Compound; Space group; Theory; Result
AsGeSi4; #166; r2SCAN+rVV10; magnetic moment 0.00 μB per atom
N7O14Ti15; #146; r2SCAN; formation energy -2.64 eV per atom